Calculated properties

LAK predicts that PdCd₃ (Pm3̄m) has a volume of 20 Å³ per atom.

LDA predicts that Al₄C₂Ge (R3m) (at 8 GPa) has a volume of 13 Å³ per atom.